Q: What does DFT-HSE06 give for O9 Sc2 Te3 in P2_1/c?
A: The computed band gap Eg is 4.70 eV.

Q: What does DFT-HSE06 give for Ag4 O3 in I4_1/amd?
A: The formation energy from the elements is 0.05 eV/atom.